A Cl-on-Se substitution (3-fold site) in Sr2GeSe4 [Ama2] (substituted fraction x = 1/16) was studied in vdW-DF2 (remark: doubtful: it includes the strain energy of another functional's geometry), where its substitution energy equals -1.03 eV.